- RbK3Au2P2 in Pm: DFT-LDA computed widest gap near the Fermi level 0.776 eV, computed gap between filled and empty levels 0.776 eV
- Nb1 S2 Se6 W3 in Imm2, Va_S^{0}, 24 atoms/cell: r2SCAN+rVV10 (remark: doubtful: the average over energy may be far from the value at the Fermi level itself, and can even change the other way) density of states within about 0.4 eV of the Fermi level 0.191 states/eV per atom
- In1 Na2 S4 Tl1 in P2/m, Va_Tl^{0}, 32 atoms/cell: CAM-B3LYP net spin moment of the cell 3 μB, largest spin moment on one atom 0.302 μB
- UPdSb2 in P4/nmm, neutral U-on-Pd antisite, 32-atom cell: mTASK density of states within about 0.4 eV of the Fermi level 0.737 states/eV per atom, spin polarisation near the Fermi level 14.34 %, net spin moment of the cell 4.846 μB, largest spin moment on one atom 2.990 μB
- SrTeO4 (strontium tellurate) in P2/c, (010) facet, 6.0 Å thick layer: GGA-PBEsol electron affinity 3.72 eV
- MnP4 in Cc, Ru substituting for Mn (site 2 of 2), 1 in 8: PBEsol+DMFT largest lasting moment of a d shell in the paramagnet 0.742 μB, largest instantaneous moment of a d shell 1.767 μB
- A15 Nb3Au: HSE12s density of states within about 0.4 eV of the Fermi level 1.054 states/eV per atom
- MgCd3Zn4O8 in Pm: r2SCAN0 computed widest gap near the Fermi level 2.916 eV, computed gap between filled and empty levels 2.916 eV
- Pd7 Ru1 in Fm-3m: HLE17 density of states within about 0.4 eV of the Fermi level 1.666 states/eV per atom
- C4 Nb1 Sc1 Ti2 in Imma: GGA-PBEsol energy of formation -0.78 eV per atom
- ordered Sn0.125Ge0.75Si0.125 in I-4, Pb_Ge (site 2 of 3), 1 of 24 replaced: r2SCAN+rVV10 substitution energy 0.91 eV
- ordered Ge0.75Si0.25 in R3m, In_Ge (site 4 of 12), 1 of 36 replaced: r²SCAN lattice constant a 3.983 Å, lattice constant c 77.87 Å, mean distance from the doped site to its 4 nearest neighbours 2.554 Å, change in volume per atom 1.065 %
- Mg5 Mn1 S6 in C2/m, Se_S (site 1 of 2), 16.7% Se-doped: MS2 net spin moment of the cell 5 μB, largest spin moment on one atom 4.413 μB
- Mn2Rh6B in Fm-3m, neutral B vacancy, 36-atom cell, from the pure elements: GGA-PBEsol defect formation energy 0.90 eV
- Mg2 O3 V1 in C2/m, Mg_V^{0}, 48 atoms/cell: PBEsol+U net spin moment of the cell 3 μB, largest spin moment on one atom 2.568 μB
- Ag7 Al5 Y1 in C2, Ag_Al^{0} (site 2 of 3), vs. pure elements, 26 atoms/cell: r²SCAN defect formation energy 0.36 eV
- ordered Pb2CdTe0.5Se2.5 in C2: GGA-PBEsol volume 27.2 Å³ per atom
- Ga5 Mn1 Sc6 in Immm, Mg_Sc (next to 6 Ga, 2 Mn and 6 Sc), 1 of 12 replaced: GGA-PBEsol (remark: doubtful: it relaxed to a cell whose proportions differ from the given one's by over 8%) density of states within about 0.4 eV of the Fermi level 0.463 states/eV per atom
- As2 Co1 Hf1 Y1 in P6_3mc: GGA-PBEsol (remark: without LO-TO splitting) top optical phonon 265 cm⁻¹
- Ge1 Ir1 Sr2 in R3m, Ni_Ir, 25% Ni-doped: r²SCAN density of states within about 0.4 eV of the Fermi level 0.785 states/eV per atom
- O5 Sr1 Ti1 V1 in C2/c, Rb_Sr, 1 of 4 replaced: GGA-PBEsol density of states within about 0.4 eV of the Fermi level 0.376 states/eV per atom, spin polarisation near the Fermi level 44.51 %, net spin moment of the cell 2.894 μB, largest spin moment on one atom 0.469 μB
- Al2 C1 Ta3 in P4_132: SCAN+rVV10 energy of formation -0.48 eV per atom
- LaPtNi2 in C2/m, neutral La vacancy (16-fold site), 36-atom cell, from the pure elements: r²SCAN defect formation energy 1.86 eV
- As1 Be1 Li1 in P6_3mc, Be_Li^{0}, 72 atoms/cell: TASK net spin moment of the cell 1 μB, largest spin moment on one atom 0.234 μB
- TiRh2Si in I4/mmm: MACE-MPA-0 (machine-learned potential) elastic constant C44 60.63 GPa, Poisson's ratio (Hill average) 0.363
- Fe1 Ir2 Rh1 in I4/mmm, (100) facet, 5.7 Å thick layer: HSE computed band gap 0.00 eV
- Cu2CoGeS4 (copper cobalt germanium sulfide) in I-42m, Ag_Cu, 1 of 8 replaced: r²SCAN (remark: not the ground state) lattice constant a 5.268 Å, lattice constant c 10.66 Å, mean distance from the doped site to its 4 nearest neighbours 2.463 Å, change in volume per atom 1.903 %
- Ga3 Rh1 Sc2 in P6_3/mmc: r²SCAN lattice constant a 5.255 Å, lattice constant c 8.341 Å
- Ga1 N2 Ni1 Ti4 in P-6m2, (11-20) facet, 7.4 Å thick layer: HSE (remark: doubtful: it includes the strain energy of another functional's geometry) surface energy 2.18 J/m²
- Al2 Co1 Fe1 in Fm-3m, (110) facet, 6.0 Å thick layer: r²SCAN (remark: doubtful) work function 4.71 eV
- KTaO3 (potassium tantalate) in Pm-3m, Cs_K, 1 of 8 replaced: HSE computed widest gap near the Fermi level 3.445 eV, computed gap between filled and empty levels 3.445 eV [expt.: undoped KTaO3 (perovskite, Pm-3m): band gap 3.5 eV (approximate)]
- Ga1 Hg1 I1 Te1 in P3m1, isolated sheet, thickness of 2 layers: r2SCAN+rVV10 hole mass (harmonic mean over directions) 3.333 m_e